DFT results

crystal & space group & system & theory & remark & result & experimental value \\
\hline
MoPd2 & #194 & - & r²SCAN & - & shear modulus 39 GPa; modulus of elasticity in tension 109 GPa & - \\
CaMg2AsP & #14 & - & HSE06 & - & computed minimum vertical gap between the valence and conduction bands 2.00 eV & - \\
Ga2SbAs & #122 & (116) face & r²SCAN+rVV10 & - & specific surface energy 0.87 J/m² & - \\
RhPdBi6 & #59 & (011) face & r²SCAN & - & specific surface energy 0.62 J/m² & - \\
CeMoO4Cl & #12 & - & r²SCAN & the magnetic order is undecided & magnetic moment per atom 0.00 μ_B/atom & - \\
CsNi20Sn4Te8 & #65 & - & r²SCAN+rVV10 & - & ΔE_f -0.24 eV per atom & - \\
KNaTl2Te4 & P4/mcc & - & r²SCAN+rVV10 & - & shear modulus 12 GPa; modulus of elasticity in tension 30 GPa & - \\
Ti2SnN & #194 & - & OFR2 & - & ΔE_f -1.18 eV per atom & - \\
Sc2TeO6 & #150 & - & r²SCAN+rVV10 & - & CB to CB+1 separation ΔE at the CBM k-point 0.37 eV; smallest separation ΔE_min to the next band for near-edge hole states 0.00 eV; smallest principal effective mass of holes 9.85 m0; highest hole effective mass in any crystal direction 11.75 m0; energy separation between the VBM and the opposite-spin valence band edge 0.00 eV; splitting between the top two valence bands at the VBM 0.14 eV & - \\
SrMnSi & #129 & - & r²SCAN+rVV10 & - & density 3.70 g/cm³; energy of cohesion 3.54 eV per atom; density of states at the Fermi energy 0.525 per eV per atom & - \\
HfTeSe & C2/m & - & r²SCAN+rVV10 & - & density 7.53 g/cm³; energy of cohesion 5.22 eV per atom & - \\
Sr2CaF6 & I4/mmm & - & HSE06 & - & computed minimum vertical gap between the valence and conduction bands 9.26 eV & - \\
LiLa3SnTe3 & Cc & - & HSE06 & - & computed band gap E_g 0.28 eV & - \\
rock-salt LaN & Fm-3m & - & r²SCAN & - & magnetic moment per atom 0.00 μ_B/atom & - \\
SrMg2N2 & P-3m1 & - & HSE06 & - & cell volume per atom 14.2 A^3/atom & - \\
BaCu4Se3 & #63 & - & r²SCANh & - & computed minimum vertical gap between the valence and conduction bands 1.06 eV; computed band gap in the presence of spin-orbit coupling 0.77 eV; density 6.50 g/cm³; decomposition energy (negative if stable) -1 meV atom⁻¹ & - \\
BaLaH3O & #11 & - & HSE06 & - & computed minimum vertical gap between the valence and conduction bands 4.03 eV; computed band gap in the presence of spin-orbit coupling 3.77 eV & - \\
MoHg8P15 & #8 & - & r²SCAN+rVV10 & - & density 7.00 g/cm³; decomposition energy (negative if stable) 181 meV atom⁻¹; energy of cohesion 2.62 eV per atom; density of states at the Fermi energy 0.15 per eV per atom & - \\
CaMgGa4Te8 & P-4 & - & HSE06 & - & computed minimum vertical gap between the valence and conduction bands 2.31 eV; computed band gap in the presence of spin-orbit coupling 2.03 eV & - \\
Al3O4(OH) & P-1 & - & DD-r²SCANH & - & lowest direct band-to-band transition energy minus band gap in DD-r2SCANH 0.00 eV & - \\
TaSe3 & P21/m & - & optB86b-vdW & - & ΔE_f -0.68 eV per atom & - \\
Gd2Th2UO10 & #12 & - & r²SCAN & - & largest local moment 6.87 Bohr magnetons; saturation magnetisation μ_0M_s 0.00 T; min(E_non-FM) − E_FM -1 meV per magnetic atom & - \\
Cu11Hg4Ge5Te20 & #121 & - & r²SCAN & - & cell volume per atom 28.1 A^3/atom & - \\
Pd2AuAs6 & Pca21 & - & r²SCAN & - & shear modulus 54 GPa; modulus of elasticity in tension 141 GPa & - \\
wurtzite InAs & P63mc & - & r²SCAN & - & density 5.53 g/cm³; decomposition energy (negative if stable) 8 meV atom⁻¹; energy of cohesion 3.02 eV per atom & InAs (F-43m): cohesive energy 2.82 eV per atom; InAs (cubic, F-43m): density 5.667 g/cm³ (300 K) \\
Zr3Ru2OsB3 & Amm2 & (031) surface & r²SCAN & - & specific surface energy 2.81 J/m² & - \\
Al2TeSe2 & #9 & (010) face & r²SCAN+rVV10 & - & specific surface energy 0.45 J/m² & - \\
Ni5Pd3 & #166 & - & r²SCAN & - & ΔE_f 0.05 eV per atom & - \\
Sr2PtHfO6 & #14 & - & r²SCAN & - & cell volume per atom 12.9 A^3/atom & - \\
Ag3Hg(AsO4)Te & P213 & - & r²SCAN & - & cell volume per atom 17.1 A^3/atom & - \\
Nd2Ni2Al & #71 & (112) face, no spin & r²SCAN & - & workfunction 3.27 eV & - \\
Bi2Sc2HfSnO12 & #35 & - & r²SCAN+rVV10 & - & ΔE_f -2.43 eV per atom & - \\